Simulation summary

Sc4GaN5(010) surface in #71, 6.7-Å-thick slab by r2SCAN → EA 2.94 eV
La2Sc, (110) slab, ca. 10 Å thick by HSE06 → DOS near E_F (about ±0.2 eV) 1.180 states/eV per atom
GeSi5C2(11-20) surface in #156, 5.0-Å-thick slab by WC → DOS near E_F (about ±0.2 eV) 0.569 states/eV per atom
Sb2AsTe2 in #12 by r2SCAN (remark: doubtful: it includes the strain energy of another functional's geometry) → heat of formation -0.05 eV per atom
Pd4BiAs3 in Imm2, (010) surface, 18.0 Å film by TM → DOS near E_F (about ±0.2 eV) 0.521 states/eV per atom
BaPtBi3 in Pmn21, (010) surface, 6.5 Å film by HSE06 → WF 3.31 eV
VMo(110) surface in #227, 8.6-Å-thick slab by HSE06 → WF 4.70 eV
Sr2ZnPBi(100) surface in #36, 8.8-Å-thick slab by HSE06 → calculated E_gap 0.99 eV
Pd6NiIn5 in Immm, (001) surface, 12.9 Å film by PBEsol → DOS near E_F (about ±0.2 eV) 0.452 states/eV per atom
Ca2O2Cl3 in #12 by HSE06 → DOS near E_F (about ±0.2 eV) 0.330 states/eV per atom
La6P5S in #12, neutral P vacancy defect (Vac_P) (site 2 of 3), 36-atom supercell by r2SCAN+SOC → DOS near E_F (about ±0.4 eV) 0.326 states/eV per atom
TaCoCuAl in #99, substitutional Ir on the Co site (Ir_Co), on 1 of 8 sublattice sites by r2SCAN → lattice parameter a 2.827 Å, lattice constant c 6.645 Å, average distance from the dopant site to its 13 nearest neighbors 2.700 Å, ΔV/V (per-atom volumes) 1.210 %
naquite (iron monosilicide), substitutional Zn on the Fe site (Zn_Fe), on 1 of 16 sublattice sites by r2SCAN → substitution energy 1.30 eV
Sc4CoCu3(110) surface in #123, 6.7-Å-thick slab by PBEsol → WF 3.59 eV
Zr2Ti2GeSi in #99, substitutional Ga on the Si site (Ga_Si), on 1 of 4 sublattice sites by r2SCAN → substitution energy 0.95 eV
MoVSe4 in #6 by PET-OMAD-S (machine-learned potential) (remark: doubtful: it includes the strain energy of another functional's geometry) → heat of formation -0.74 eV per atom
Cd2SnO4 (cadmium stannate) in #55 by SevenNet-l3i5 (machine-learned potential) → heat of formation -1.32 eV per atom
Pt5Pd(110) surface in #123, 7.8-Å-thick slab by r2SCAN → calculated E_gap 0.00 eV
Be2Cd2Zn3S7 in #8, substitutional Cu on the Cd site (Cu_Cd) (site 2 of 2), on 1 of 6 sublattice sites by PBEsol (remark: doubtful) → substitution energy 1.30 eV
Al3GaGe2O10 in #34 by PBEsol → cell volume per atom 11.6 Å^3/atom
Sc4SnC2Sb in P-6m2, neutral Sb vacancy, 32-atom cell, from the pure elements by r2SCAN → formation enthalpy 1.58 eV
Tl3OAt(11-20) surface in #194, 10.8-Å-thick slab by HSE06 → γ_surf 0.10 J m-2
CaNi4AsP2 in #123 by r2SCAN+SOC → DOS near E_F (about ±0.4 eV) 0.618 states/eV per atom
NdP in Fm-3m, (001) surface, 11.5 Å film by PBEsol (remark: doubtful: the run may have ended in a false, metastable or unconverged electronic or spin state) → γ_surf 0.86 J m-2